formula  symmetry  functional  valence-band spin splitting Δ_v [meV]  linear spin-splitting coefficient for holes [eV Å]  conduction-band spin splitting [meV]  k-linear conduction-band spin-splitting coefficient [eV Å]
RbCsAsP2  #69  r²SCAN + spin-orbit coupling  0.00  0.00  0.00  0.00